Relaxed structures from a DFT study of these cases, among others:
- MoO2Cl2 adsorbed on a full inhibitor layer of CF3C2H4SH (bound by CF3C2H4SH → C3H4SF3* + ½ H2; 5.9 per nm²) on bare Mo(110)
- the reaction MoO2Cl2 → MoO2Cl* + Cl* at a full inhibitor layer of CF3C2H4SH (bound by CF3C2H4SH → C3H4SF3* + ½ H2; 5.9 per nm²) on bare Mo(110)
- the reaction MoO2Cl2 → MoO2Cl2* (between the inhibitors) at a full inhibitor layer of CF3C2H4SH (bound by CF3C2H4SH → C3H4SF3* + ½ H2; 5.9 per nm²) on bare Mo(110)
- the reaction [C3H4F3S]* + MoO2Cl2 → Cl* + [C3H4F3S]MoO2Cl at a full inhibitor layer of CF3C2H4SH (bound by CF3C2H4SH → C3H4SF3* + ½ H2; 5.9 per nm²) on bare Mo(110)
- the reaction MoO2Cl2 → MoOCl2* + O* at a full inhibitor layer of CF3C2H4SH (bound by CF3C2H4SH → C3H4SF3* + ½ H2; 5.9 per nm²) on bare Mo(110)
- MoO2Cl2 adsorbed on a full inhibitor layer of CF3C2H4SH (bound by CF3C2H4SH → C3H4SF3* + ½ H2; 5.9 per nm²), less one molecule per cell, on bare Mo(110)
- the reaction MoO2Cl2 → MoO2Cl* + Cl* at a full inhibitor layer of CF3C2H4SH (bound by CF3C2H4SH → C3H4SF3* + ½ H2; 5.9 per nm²), less one molecule per cell, on bare Mo(110)
- the reaction MoO2Cl2 → MoO2Cl2* (between the inhibitors) at a full inhibitor layer of CF3C2H4SH (bound by CF3C2H4SH → C3H4SF3* + ½ H2; 5.9 per nm²), less one molecule per cell, on bare Mo(110)

They can include metastable forms and reference structures, such as a clean host or a free molecule. Learned potentials proposed many of the starting structures, and made any amorphous part.

A slab (C27Cl2F27H36Mo89O2S9), relaxed in r2SCAN+rVV10 with the first 44 atoms held:
192
Lattice="12.9631 0 0 -6.1003 11.8623 0 0 0 30" pbc="T T F"
Mo 6.482 0 6
Mo 9.15 0.539 6
Mo 11.819 1.078 6
Mo 1.525 1.618 6
Mo 4.194 2.157 6
Mo 6.863 2.696 6
Mo 9.532 3.235 6
Mo -0.762 3.774 6
Mo 1.906 4.314 6
Mo 4.575 4.853 6
Mo 7.244 5.392 6
Mo -3.05 5.931 6
Mo -0.381 6.47 6
Mo 2.288 7.01 6
Mo 4.957 7.549 6
Mo 7.625 8.088 6
Mo -2.669 8.627 6
Mo 0 9.166 6
Mo 2.669 9.706 6
Mo 5.338 10.245 6
Mo -4.957 10.784 6
Mo -2.288 11.323 6
Mo 0 0 8.223
Mo 2.669 0.539 8.223
Mo 5.338 1.078 8.223
Mo 8.007 1.618 8.223
Mo 10.676 2.157 8.223
Mo 0.381 2.696 8.223
Mo 3.05 3.235 8.223
Mo 5.719 3.774 8.223
Mo 8.388 4.314 8.223
Mo -1.906 4.853 8.223
Mo 0.763 5.392 8.223
Mo 3.431 5.931 8.223
Mo 6.1 6.47 8.223
Mo 8.769 7.01 8.223
Mo -1.525 7.549 8.223
Mo 1.144 8.088 8.223
Mo 3.813 8.627 8.223
Mo 6.482 9.166 8.223
Mo -3.813 9.706 8.223
Mo -1.144 10.245 8.223
Mo 1.525 10.784 8.223
Mo 4.194 11.323 8.223
Mo 4.203 2.153 10.447
Mo 6.876 2.708 10.439
Mo 9.565 3.207 10.428
Mo 1.878 4.322 10.41
Mo 7.255 5.396 10.442
Mo -3.062 5.963 10.415
Mo 4.954 7.549 10.449
Mo 5.344 10.223 10.442
Mo -4.975 10.797 10.434
Mo 0.403 11.83 10.427
Mo 9.169 0.549 10.455
Mo 11.798 1.078 10.479
Mo 1.502 1.645 10.459
Mo -0.765 3.782 10.45
Mo 4.582 4.87 10.459
Mo -0.369 6.483 10.452
Mo 2.275 7.01 10.45
Mo 7.631 8.085 10.518
Mo -2.672 8.627 10.478
Mo -0.013 9.186 10.451
Mo 2.695 9.701 10.464
Mo -2.333 11.298 10.474
Mo 5.396 1.039 12.454
Mo 8.484 4.337 12.498
Mo 3.428 5.87 12.547
Mo 3.063 3.311 12.607
Mo -1.856 4.857 12.559
Mo -1.543 7.562 12.562
Mo 1.165 8.086 12.621
Mo 3.808 8.612 12.63
Mo 6.451 9.178 12.63
Mo 1.487 10.761 12.612
Mo -6.091 11.851 12.56
Mo 2.637 0.509 12.694
Mo 8.023 1.666 12.696
Mo 10.738 2.204 12.744
Mo 0.473 2.69 12.679
Mo 5.806 3.726 12.739
Mo 0.739 5.44 12.676
Mo 6.074 6.454 12.706
Mo 4.162 11.315 12.745
Mo 8.729 6.942 12.779
Mo -3.883 9.639 12.766
Mo -1.072 10.261 12.829
O 4.249 0.164 13.921
O 6.415 2.082 13.938
S 7.507 5.364 14.41
S 9.582 0.976 14.48
Mo 4.324 2.169 14.466
S -1.198 3.697 14.545
S -2.968 8.163 14.463
S 4.852 9.77 14.496
S -4.739 11.224 14.469
Cl 4.447 6.564 14.644
S 1.296 6.828 14.684
S 2.006 2.728 14.774
S 0.434 10.256 14.816
H 5.148 0.145 15.713
H -0.828 6.379 15.741
H 3.259 8.49 15.817
H 6.845 0.585 15.87
C 0.019 7.009 16.004
H -0.3 8.053 15.962
C 0.029 11.637 15.995
H 9.876 3.456 16.065
C 10.812 4.007 16.142
H 0.945 4.419 16.084
H 2.709 4.631 16.101
H -2.367 5.074 16.091
H 8.284 8.468 16.064
C 3.946 9.294 16.07
C 10.271 0.82 16.195
H 1.61 0.944 16.178
C 1.898 3.913 16.196
C 7.67 5.028 16.237
C -3.595 8.531 16.175
C -4.402 11.726 16.231
H 4.692 11.731 16.171
H 11.012 1.602 16.286
H 7.494 3.955 16.281
H -3.306 9.568 16.312
Cl 4.998 3.329 16.355
H 8.714 5.227 16.449
H 3.365 10.161 16.377
H -3.369 11.481 16.481
H 5.679 8.171 16.592
H 6.549 11.315 16.783
H 5.717 5.692 16.882
H 8.428 0.099 16.97
C 5.006 8.887 17.067
C 9.183 0.83 17.249
C 6.756 5.763 17.194
H 1.607 6.187 17.246
C -5.416 11.137 17.181
H 8.679 1.795 17.341
H 7.03 6.813 17.287
H -1.987 7.611 17.288
C -3.067 7.705 17.326
H 7.677 10.066 17.295
H 2.853 2.386 17.365
C -1.364 3.671 17.395
H -0.384 4.133 17.378
C 0.621 6.636 17.361
H 9.465 6.709 17.369
H 5.596 9.737 17.379
H -0.75 10.26 17.45
C -0.057 11.101 17.408
H -1.202 2.604 17.521
C 2.006 3.064 17.455
H 1.113 2.463 17.597
F 1.584 8.74 17.699
H 0.893 10.745 17.793
H -0.003 5.936 17.903
F 4.306 0.708 18.05
F 3.885 7.074 18.058
C 0.829 7.784 18.293
C 4.529 8.227 18.334
C 5.537 0.254 18.394
F 6.339 1.33 18.479
F 4.526 11.334 18.534
C 9.664 0.416 18.628
F -0.036 1.013 18.633
F 7.082 3.841 18.582
C 6.856 5.168 18.601
C -3.4 8.385 18.637
C -5.4 11.728 18.581
F 9.616 3.842 18.658
C -2.039 4.149 18.658
F 3.163 4.745 18.666
F -0.332 8.382 18.656
F -2.91 9.649 18.662
C 2.235 3.786 18.762
F -1.966 5.497 18.772
F 8.224 8.49 18.797
F 1.924 0.182 19.006
F 5.596 7.932 19.1
F 3.717 8.974 19.083
F 1.107 4.38 19.229
F 10.19 1.417 19.335
F 5.744 5.352 19.31
F 7.874 5.734 19.286
F 1.435 7.414 19.418
F 2.565 11.753 19.351
F 7.02 10.888 19.466
F -0.668 11.592 19.62
F 2.63 2.925 19.707
F -2.92 7.75 19.697
F -1.485 3.638 19.754

A slab (C24ClF24H32Mo88S8), relaxed in r2SCAN+rVV10 with the first 44 atoms held:
177
Lattice="12.9631 0 0 -6.1003 11.8623 0 0 0 30" pbc="T T F"
Mo 6.482 0 6
Mo 9.15 0.539 6
Mo 11.819 1.078 6
Mo 1.525 1.618 6
Mo 4.194 2.157 6
Mo 6.863 2.696 6
Mo 9.532 3.235 6
Mo -0.762 3.774 6
Mo 1.906 4.314 6
Mo 4.575 4.853 6
Mo 7.244 5.392 6
Mo -3.05 5.931 6
Mo -0.381 6.47 6
Mo 2.288 7.01 6
Mo 4.957 7.549 6
Mo 7.625 8.088 6
Mo -2.669 8.627 6
Mo 0 9.166 6
Mo 2.669 9.706 6
Mo 5.338 10.245 6
Mo -4.957 10.784 6
Mo -2.288 11.323 6
Mo 0 0 8.223
Mo 2.669 0.539 8.223
Mo 5.338 1.078 8.223
Mo 8.007 1.618 8.223
Mo 10.676 2.157 8.223
Mo 0.381 2.696 8.223
Mo 3.05 3.235 8.223
Mo 5.719 3.774 8.223
Mo 8.388 4.314 8.223
Mo -1.906 4.853 8.223
Mo 0.763 5.392 8.223
Mo 3.431 5.931 8.223
Mo 6.1 6.47 8.223
Mo 8.769 7.01 8.223
Mo -1.525 7.549 8.223
Mo 1.144 8.088 8.223
Mo 3.813 8.627 8.223
Mo 6.482 9.166 8.223
Mo -3.813 9.706 8.223
Mo -1.144 10.245 8.223
Mo 1.525 10.784 8.223
Mo 4.194 11.323 8.223
Mo 9.137 0.542 10.434
Mo 4.178 2.176 10.446
Mo 6.862 2.698 10.412
Mo 9.539 3.224 10.422
Mo -0.779 3.787 10.428
Mo 9.893 5.909 10.417
Mo 2.288 7.057 10.445
Mo 7.64 8.045 10.4
Mo -2.658 8.637 10.446
Mo -2.264 11.326 10.42
Mo 6.479 -0.001 10.464
Mo 11.831 1.062 10.523
Mo 1.516 1.616 10.465
Mo 1.895 4.305 10.503
Mo 4.549 4.858 10.466
Mo 7.226 5.38 10.466
Mo -0.374 6.491 10.459
Mo 4.938 7.557 10.458
Mo -0.009 9.182 10.472
Mo 2.68 9.706 10.515
Mo 5.352 10.237 10.452
Mo -4.947 10.775 10.455
Mo 2.685 0.46 12.54
Mo -1.594 7.478 12.533
Mo 6.554 9.115 12.524
Mo 5.394 1.093 12.602
Mo 7.989 1.698 12.6
Mo 10.668 2.204 12.598
Mo 5.669 3.703 12.611
Mo 8.377 4.339 12.62
Mo -1.932 4.842 12.619
Mo 0.783 5.41 12.592
Mo 3.455 5.897 12.609
Mo 6.139 6.458 12.62
Mo 8.817 7.059 12.607
Mo -3.792 9.683 12.555
Mo 1.506 10.82 12.619
Mo 0.288 2.741 12.745
Mo 3 3.159 12.739
Mo -1.162 10.224 12.723
Mo 4.073 11.421 12.733
Mo -6.087 11.847 12.735
Mo 1.212 8.078 12.751
Mo 3.858 8.672 12.771
S 5.5 10.244 14.294
S 1.662 1.58 14.384
S 4.248 4.507 14.413
S 7.722 5.841 14.401
S 9.506 1.143 14.481
S -0.472 4.414 14.521
Cl -0.678 8.418 14.544
S -0.069 11.609 14.488
S 2.644 7.821 14.716
H 0.711 6.218 15.661
H 11.485 1.118 15.822
H 10.716 2.703 15.874
H 7.543 9.027 15.911
H 2.87 9.963 15.879
C 10.532 1.631 15.952
C 0.17 5.345 16.027
H 4.673 6.151 16.038
H 4.33 0.165 16.135
C 2.125 2.062 16.125
H 2.162 3.15 16.124
C 4.127 5.21 16.12
C 2.386 9.018 16.132
H -1.357 10.315 16.074
C 5.782 10.254 16.119
C -0.943 11.319 16.123
H 3.141 1.682 16.238
H 3.071 5.454 16.242
C 8.088 5.998 16.212
H 1.312 9.179 16.191
H 8.868 6.748 16.334
H 6.291 11.19 16.329
H -1.778 6.209 16.384
H 6.087 8.135 16.357
H 7.756 3.885 16.512
H 9.454 4.343 16.467
H 0.868 4.674 16.529
C 6.632 9.069 16.518
H 4.816 10.264 16.619
H 7.17 6.364 16.668
F 6.685 1.816 16.816
C 8.467 4.659 16.809
H 0.854 0.506 16.913
C -0.975 5.727 16.949
H 0.948 11.041 17.137
H 9.426 0.228 17.167
C 9.798 1.251 17.219
C 1.183 1.511 17.174
H 5.715 4.184 17.175
C 4.643 4.355 17.248
H 0.304 2.144 17.29
H 4.156 3.385 17.285
H 3.996 8.158 17.3
C -0.042 11.452 17.336
H 8.943 1.899 17.371
F -0.151 7.886 17.431
C 2.927 8.354 17.388
H -1.38 4.855 17.465
H 2.441 7.391 17.55
C 6.259 0.994 17.817
C -0.514 6.709 18.001
C 7.03 9.151 17.973
F -5.229 10.275 18.221
H -0.457 10.89 18.176
F 5.133 1.546 18.296
C 8.482 4.736 18.32
F 7.807 8.117 18.337
F 11.626 0.386 18.431
C 10.664 1.337 18.446
F 2.784 0.399 18.495
C 1.863 1.386 18.52
F 11.31 2.534 18.52
C 4.366 5.036 18.568
F 4.943 6.26 18.627
F 3.336 10.359 18.586
F 3.041 5.237 18.744
F 0.562 6.253 18.67
C 2.754 9.133 18.668
F 7.173 1.051 18.795
F 7.317 5.192 18.808
F 9.444 5.56 18.764
F 5.962 9.159 18.785
F 2.509 2.525 18.854
F 8.692 3.535 18.886
F -1.453 7.001 18.901
F 1.464 9.353 18.984
F 1.01 1.113 19.506
F 9.976 1.186 19.574
F 4.805 4.327 19.608
F 3.313 8.499 19.701

A slab (C24Cl2F24H32Mo89O2S8), relaxed in r2SCAN+rVV10 with the first 44 atoms held:
181
Lattice="12.9631 0 0 -6.1003 11.8623 0 0 0 30" pbc="T T F"
Mo 6.482 0 6
Mo 9.15 0.539 6
Mo 11.819 1.078 6
Mo 1.525 1.618 6
Mo 4.194 2.157 6
Mo 6.863 2.696 6
Mo 9.532 3.235 6
Mo -0.762 3.774 6
Mo 1.906 4.314 6
Mo 4.575 4.853 6
Mo 7.244 5.392 6
Mo -3.05 5.931 6
Mo -0.381 6.47 6
Mo 2.288 7.01 6
Mo 4.957 7.549 6
Mo 7.625 8.088 6
Mo -2.669 8.627 6
Mo 0 9.166 6
Mo 2.669 9.706 6
Mo 5.338 10.245 6
Mo -4.957 10.784 6
Mo -2.288 11.323 6
Mo 0 0 8.223
Mo 2.669 0.539 8.223
Mo 5.338 1.078 8.223
Mo 8.007 1.618 8.223
Mo 10.676 2.157 8.223
Mo 0.381 2.696 8.223
Mo 3.05 3.235 8.223
Mo 5.719 3.774 8.223
Mo 8.388 4.314 8.223
Mo -1.906 4.853 8.223
Mo 0.763 5.392 8.223
Mo 3.431 5.931 8.223
Mo 6.1 6.47 8.223
Mo 8.769 7.01 8.223
Mo -1.525 7.549 8.223
Mo 1.144 8.088 8.223
Mo 3.813 8.627 8.223
Mo 6.482 9.166 8.223
Mo -3.813 9.706 8.223
Mo -1.144 10.245 8.223
Mo 1.525 10.784 8.223
Mo 4.194 11.323 8.223
Mo 9.122 0.551 10.431
Mo 4.191 2.151 10.445
Mo 6.875 2.69 10.447
Mo 9.545 3.227 10.432
Mo 9.904 5.928 10.448
Mo -0.354 6.443 10.422
Mo 2.299 7.036 10.449
Mo 7.648 8.063 10.418
Mo -2.673 8.625 10.436
Mo -0.024 9.181 10.431
Mo -4.983 10.81 10.444
Mo 11.795 1.079 10.457
Mo 1.512 1.596 10.458
Mo -0.749 3.768 10.461
Mo 1.92 4.323 10.484
Mo 4.58 4.859 10.47
Mo 7.254 5.395 10.475
Mo 4.943 7.549 10.482
Mo 2.671 9.696 10.464
Mo 5.332 10.249 10.45
Mo -2.287 11.325 10.458
Mo 0.366 11.854 10.47
Mo -3.838 9.694 12.535
Mo 5.304 1.036 12.633
Mo 8.022 1.651 12.605
Mo 10.63 2.118 12.6
Mo 0.349 2.676 12.632
Mo 3.002 3.158 12.628
Mo 5.7 3.767 12.603
Mo -1.917 4.827 12.6
Mo 0.771 5.386 12.62
Mo 6.179 6.5 12.628
Mo -1.482 7.511 12.551
Mo 1.145 8.086 12.599
Mo 6.5 9.137 12.554
Mo 1.484 10.77 12.606
Mo 4.191 11.37 12.581
Mo 0.014 0.001 12.749
Mo 2.684 0.582 12.675
Mo 8.391 4.308 12.653
Mo 3.472 5.926 12.732
Mo 8.81 7.035 12.724
Mo -1.173 10.198 12.659
Mo 3.831 8.636 12.771
S -2.586 8.672 14.321
S 5.243 10.115 14.327
S 6.881 0.388 14.443
S -0.466 4.193 14.44
S 4.167 4.272 14.389
S 7.729 5.737 14.508
S 2.453 7.508 14.511
S 1.464 0.059 14.741
H 9.469 0.009 15.588
H 7.992 2.175 15.619
H 1.669 2.327 15.605
H 0.042 6.165 15.692
H -0.643 10.275 15.836
C 7.691 1.175 15.938
H 9.633 6.248 15.872
H -2.234 11.043 15.878
C 1.219 1.409 15.99
C 0.13 5.106 15.953
H 2.565 9.354 16.034
H 7.574 9.578 16.015
H 0.142 1.559 16.084
H 1.185 4.854 16.067
C 8.582 6.095 16.121
C -2.288 8.909 16.139
C 5.537 10.21 16.148
C 4.131 4.262 16.238
H 6.43 8.244 16.21
C 2.287 8.311 16.191
H 6.037 3.303 16.271
C -1.622 10.253 16.325
H 5.812 11.246 16.342
C 8.86 0.354 16.43
H 1.223 8.26 16.429
H 4.702 2.181 16.466
H 4.484 5.248 16.538
H 8.165 7.032 16.488
H -1.664 8.078 16.469
C 6.657 9.267 16.524
F 10.588 1.965 16.576
H 3.101 4.122 16.568
H -3.252 8.857 16.641
H 6.926 1.243 16.707
C 5.059 3.177 16.74
H 4.605 9.99 16.663
H 9.084 4.147 16.922
H -1.737 4.946 17.024
H 4.182 7.63 16.999
H 2.411 11.362 17.008
H 7.386 4.581 17.101
C 8.401 4.973 17.125
C -0.676 4.754 17.185
C 3.119 7.615 17.247
C 1.838 0.953 17.301
H 2.924 1.05 17.291
C 9.76 1.173 17.323
H 2.807 6.577 17.355
H -0.562 3.706 17.457
H -4.495 11.77 17.499
C -1.4 10.602 17.771
F 5.158 0.013 17.872
C 6.907 9.258 18.016
F 10.543 0.41 18.095
F 9.089 2.006 18.134
C 5.247 3.226 18.242
F -0.601 6.894 18.186
F 1.587 3.057 18.346
F 8.141 8.791 18.297
F -0.492 9.8 18.348
C -0.255 5.596 18.366
C 1.332 1.731 18.483
C 8.626 5.462 18.538
F 1.086 5.591 18.546
F -2.521 10.528 18.505
F -0.007 1.619 18.621
F 6.336 2.521 18.617
F 9.734 6.234 18.621
C 2.964 8.255 18.609
F 3.461 9.516 18.622
F 6.824 10.489 18.556
F 5.435 4.49 18.675
F 6.028 8.481 18.667
F 4.202 2.728 18.909
F 7.597 6.214 18.962
F 1.678 8.348 18.979
O 1.609 11.632 19.201
F 8.774 4.453 19.404
F -0.808 5.18 19.505
F 1.888 1.332 19.628
F 3.608 7.556 19.55
Mo 1.167 11.822 20.813
O 5.598 0.107 20.853
Cl 8.225 1.821 21.625
Cl 1.799 10.004 21.974

A slab (C24Cl2F24H32Mo89O2S8), relaxed in r2SCAN+rVV10 with the first 44 atoms held:
181
Lattice="12.9631 0 0 -6.1003 11.8623 0 0 0 30" pbc="T T F"
Mo 6.482 0 6
Mo 9.15 0.539 6
Mo 11.819 1.078 6
Mo 1.525 1.618 6
Mo 4.194 2.157 6
Mo 6.863 2.696 6
Mo 9.532 3.235 6
Mo -0.762 3.774 6
Mo 1.906 4.314 6
Mo 4.575 4.853 6
Mo 7.244 5.392 6
Mo -3.05 5.931 6
Mo -0.381 6.47 6
Mo 2.288 7.01 6
Mo 4.957 7.549 6
Mo 7.625 8.088 6
Mo -2.669 8.627 6
Mo 0 9.166 6
Mo 2.669 9.706 6
Mo 5.338 10.245 6
Mo -4.957 10.784 6
Mo -2.288 11.323 6
Mo 0 0 8.223
Mo 2.669 0.539 8.223
Mo 5.338 1.078 8.223
Mo 8.007 1.618 8.223
Mo 10.676 2.157 8.223
Mo 0.381 2.696 8.223
Mo 3.05 3.235 8.223
Mo 5.719 3.774 8.223
Mo 8.388 4.314 8.223
Mo -1.906 4.853 8.223
Mo 0.763 5.392 8.223
Mo 3.431 5.931 8.223
Mo 6.1 6.47 8.223
Mo 8.769 7.01 8.223
Mo -1.525 7.549 8.223
Mo 1.144 8.088 8.223
Mo 3.813 8.627 8.223
Mo 6.482 9.166 8.223
Mo -3.813 9.706 8.223
Mo -1.144 10.245 8.223
Mo 1.525 10.784 8.223
Mo 4.194 11.323 8.223
Mo 9.123 0.547 10.43
Mo 4.189 2.156 10.444
Mo 9.549 3.221 10.429
Mo -0.764 3.792 10.432
Mo -0.348 6.451 10.416
Mo 7.644 8.059 10.421
Mo -2.674 8.622 10.431
Mo -0.022 9.178 10.43
Mo 5.336 10.248 10.445
Mo -4.979 10.804 10.438
Mo -2.278 11.317 10.438
Mo 11.828 1.094 10.499
Mo 1.517 1.601 10.459
Mo 6.876 2.692 10.453
Mo 1.91 4.316 10.501
Mo 4.576 4.851 10.473
Mo 7.253 5.389 10.471
Mo 9.899 5.933 10.458
Mo 2.306 7.032 10.465
Mo 4.932 7.551 10.469
Mo 2.664 9.696 10.463
Mo 0.366 11.857 10.469
Mo -1.472 7.524 12.539
Mo -3.834 9.707 12.535
Mo 2.704 0.545 12.613
Mo 5.317 1.048 12.63
Mo 8.021 1.655 12.603
Mo 10.62 2.133 12.586
Mo 3.052 3.214 12.634
Mo 5.69 3.768 12.633
Mo 8.39 4.303 12.645
Mo -1.918 4.825 12.584
Mo 0.757 5.384 12.603
Mo 6.162 6.492 12.608
Mo 1.142 8.1 12.619
Mo 6.503 9.135 12.555
Mo -1.185 10.192 12.643
Mo 1.472 10.769 12.613
Mo 4.142 11.363 12.571
Mo 8.819 7.032 12.745
Mo 0.397 2.682 12.751
Mo 3.456 5.942 12.764
Mo 3.852 8.663 12.753
Mo 6.789 11.809 12.776
S -2.631 8.6 14.312
S 5.377 10.287 14.327
S 6.84 0.39 14.446
S 1.243 1.154 14.427
S 7.6 5.751 14.444
S -0.489 4.257 14.467
S 4.192 4.251 14.475
S 2.51 7.569 14.499
H 8.034 2.248 15.451
H 9.405 0.067 15.683
H 0.068 6.19 15.748
H -0.395 9.942 15.697
H -1.882 10.887 15.764
C 7.656 1.308 15.864
H 1.331 4.958 15.891
C 0.254 5.129 15.936
H 6.849 8.517 15.93
H 7.816 9.97 16.041
H 3.904 2.57 16.143
C -2.167 8.779 16.1
H 2.71 9.324 16.124
C 1.016 1.624 16.201
H 1.341 2.662 16.239
C 3.997 3.654 16.224
C 8.009 6.159 16.216
H 8.622 7.057 16.175
C 2.457 8.267 16.229
C -1.351 10.044 16.221
C 5.695 10.317 16.153
H -0.061 1.587 16.375
H 9.614 4.726 16.365
H -1.608 7.884 16.373
C 6.923 9.481 16.439
H 5.827 11.36 16.435
C 8.758 0.468 16.472
H 6.113 3.649 16.542
H 1.417 8.182 16.549
H 6.862 1.506 16.583
H 3.082 4.075 16.644
F 10.363 2.199 16.686
H 7.064 6.396 16.704
H -3.08 8.826 16.688
H 4.806 9.936 16.654
H 4.417 7.57 16.829
C 8.732 5.04 16.93
H 2.87 0.841 17.017
C 5.219 4.051 17.023
H 8.101 4.163 17.069
H 5.32 5.137 17.073
H 2.248 11.51 17.063
C 1.794 0.788 17.195
C -0.367 4.67 17.241
H -1.445 4.811 17.223
H 3.093 6.47 17.231
C 3.38 7.52 17.169
H -4.598 11.603 17.176
C 9.618 1.293 17.39
H -0.18 3.618 17.45
C -1.062 10.419 17.647
F -0.419 11.607 17.691
C 7.104 9.221 17.919
F 10.492 0.548 18.084
F -2.901 6.514 18.217
F 8.37 8.862 18.213
F 8.894 2 18.272
C 9.166 5.498 18.304
F -0.097 6.779 18.258
F 6.313 8.216 18.341
F -0.282 9.516 18.263
C 5.178 3.544 18.445
C 0.164 5.463 18.405
F -2.186 10.547 18.371
F 4.921 2.22 18.496
F 1.512 5.343 18.507
C 1.541 1.298 18.598
C 3.33 8.073 18.579
F 3.841 9.325 18.636
F 1.952 2.582 18.722
F 6.819 10.299 18.667
F 0.225 1.288 18.893
F 9.757 4.516 18.997
F 8.135 5.95 19.032
F 6.361 3.738 19.057
F 2.078 8.151 19.052
F 4.238 4.169 19.166
F 4.034 7.306 19.422
O 1.901 11.321 19.373
F 2.175 0.578 19.52
F -0.358 5.071 19.566
O -0.441 11.536 20.716
Mo 1.227 11.584 20.892
Cl 7.951 1.754 21.627
Cl 1.896 9.953 22.288

A slab (C24F24H32Mo88S8), relaxed in r2SCAN+rVV10 with the first 44 atoms held:
176
Lattice="12.9631 0 0 -6.1003 11.8623 0 0 0 27.5" pbc="T T F"
Mo 6.482 0 6
Mo 9.15 0.539 6
Mo 11.819 1.078 6
Mo 1.525 1.618 6
Mo 4.194 2.157 6
Mo 6.863 2.696 6
Mo 9.532 3.235 6
Mo -0.762 3.774 6
Mo 1.906 4.314 6
Mo 4.575 4.853 6
Mo 7.244 5.392 6
Mo -3.05 5.931 6
Mo -0.381 6.47 6
Mo 2.288 7.01 6
Mo 4.957 7.549 6
Mo 7.625 8.088 6
Mo -2.669 8.627 6
Mo 0 9.166 6
Mo 2.669 9.706 6
Mo 5.338 10.245 6
Mo -4.957 10.784 6
Mo -2.288 11.323 6
Mo 0 0 8.223
Mo 2.669 0.539 8.223
Mo 5.338 1.078 8.223
Mo 8.007 1.618 8.223
Mo 10.676 2.157 8.223
Mo 0.381 2.696 8.223
Mo 3.05 3.235 8.223
Mo 5.719 3.774 8.223
Mo 8.388 4.314 8.223
Mo -1.906 4.853 8.223
Mo 0.763 5.392 8.223
Mo 3.431 5.931 8.223
Mo 6.1 6.47 8.223
Mo 8.769 7.01 8.223
Mo -1.525 7.549 8.223
Mo 1.144 8.088 8.223
Mo 3.813 8.627 8.223
Mo 6.482 9.166 8.223
Mo -3.813 9.706 8.223
Mo -1.144 10.245 8.223
Mo 1.525 10.784 8.223
Mo 4.194 11.323 8.223
Mo 9.124 0.547 10.429
Mo 4.19 2.155 10.444
Mo 9.55 3.22 10.429
Mo -0.764 3.792 10.429
Mo -0.349 6.452 10.419
Mo 7.644 8.061 10.422
Mo -2.673 8.624 10.434
Mo -0.022 9.179 10.429
Mo 5.336 10.246 10.445
Mo -4.979 10.802 10.441
Mo -2.278 11.318 10.439
Mo 11.83 1.093 10.499
Mo 1.517 1.599 10.457
Mo 6.877 2.691 10.452
Mo 1.905 4.313 10.498
Mo 4.579 4.85 10.471
Mo 7.254 5.391 10.47
Mo 9.899 5.935 10.458
Mo 2.306 7.03 10.464
Mo 4.933 7.554 10.466
Mo 2.664 9.697 10.463
Mo 0.366 11.857 10.469
Mo -1.475 7.527 12.545
Mo -3.836 9.707 12.539
Mo 2.705 0.547 12.611
Mo 5.32 1.05 12.633
Mo 8.024 1.655 12.606
Mo 10.621 2.134 12.588
Mo 3.049 3.215 12.627
Mo 5.697 3.764 12.629
Mo 8.39 4.303 12.645
Mo -1.921 4.825 12.582
Mo 0.758 5.384 12.608
Mo 6.164 6.491 12.607
Mo 1.14 8.107 12.614
Mo 6.5 9.134 12.557
Mo 1.472 10.769 12.615
Mo 4.14 11.364 12.572
Mo 3.459 5.938 12.743
Mo 8.819 7.037 12.741
Mo -1.185 10.193 12.651
Mo 0.399 2.679 12.75
Mo 3.845 8.66 12.754
Mo 6.787 11.807 12.776
S -2.596 8.644 14.323
S 5.37 10.282 14.329
S 6.853 0.399 14.448
S 1.244 1.149 14.425
S 7.603 5.751 14.44
S -0.498 4.245 14.465
S 4.194 4.254 14.463
S 2.497 7.536 14.488
H 8.085 2.214 15.489
H -0.369 9.968 15.72
H 9.388 0.013 15.763
H 0.041 6.163 15.775
H -1.84 10.933 15.843
C 7.66 1.29 15.891
H 1.313 4.938 15.902
C 0.234 5.101 15.947
H 6.841 8.501 15.928
H 7.805 9.955 16.035
H 3.883 2.559 16.113
C -2.147 8.816 16.12
H 2.674 9.279 16.122
C 1.007 1.608 16.199
H 1.331 2.645 16.248
C 3.98 3.642 16.203
C 8.006 6.138 16.217
H 8.627 7.032 16.192
C 2.434 8.219 16.222
C 5.683 10.298 16.157
C -1.314 10.068 16.264
H -0.07 1.569 16.368
H 9.599 4.692 16.351
H -1.601 7.913 16.394
C 6.914 9.466 16.437
C 8.716 0.414 16.53
H 6.093 3.632 16.533
H 1.395 8.118 16.54
H 5.807 11.339 16.451
H 6.854 1.518 16.588
H 3.063 4.064 16.619
H 7.061 6.376 16.705
H -3.067 8.867 16.697
H 4.795 9.905 16.65
H 4.404 7.552 16.825
F 10.316 2.127 16.883
C 8.719 5.006 16.919
H 2.857 0.834 17.032
C 5.197 4.029 17.013
H 8.081 4.13 17.046
H 5.3 5.114 17.078
H 2.161 11.446 17.073
C 1.779 0.767 17.194
C -0.385 4.619 17.245
H -1.463 4.755 17.231
H 3.097 6.429 17.223
C 3.367 7.484 17.161
H -4.602 11.579 17.158
H -0.193 3.566 17.439
C 9.548 1.192 17.513
C -0.99 10.385 17.697
F -0.263 11.522 17.784
C 7.099 9.206 17.916
F 10.391 0.403 18.196
F -2.91 6.456 18.225
F 8.361 8.826 18.204
C 9.153 5.443 18.298
F -0.13 6.711 18.299
F 6.293 8.216 18.344
F -0.27 9.415 18.283
F 8.791 1.847 18.406
C 5.146 3.502 18.427
C 0.146 5.396 18.42
F -2.098 10.57 18.436
F 4.883 2.177 18.452
F 1.497 5.289 18.509
C 1.501 1.26 18.598
C 3.3 8.037 18.57
F 3.753 9.316 18.618
F 1.912 2.54 18.747
F 6.836 10.29 18.663
F 0.18 1.247 18.872
F 9.739 4.448 18.977
F 8.123 5.89 19.031
F 2.05 8.064 19.048
F 6.323 3.683 19.051
F 4.2 4.116 19.15
F 4.041 7.308 19.413
F 2.119 0.525 19.522
F -0.363 4.975 19.577
